Simulation summary

formula, symmetry, theory, distance to the next valence band of its spin [eV]
PbCuP2O7, P21/c, r2SCAN, 0.01
molybdenum oxide (Mo4O11), P1, r2SCAN+U, 0.08